Calculated properties

crystal  symmetry  functional  mean bond length at the Ge site for 4-fold coordination [Å]
triclinic ordered Si0.75Ge0.25SSe  P1  r²SCAN+D3(BJ)  2.294
monoclinic Ag2GeS3  Cc  HSE06 hybrid DFT  2.247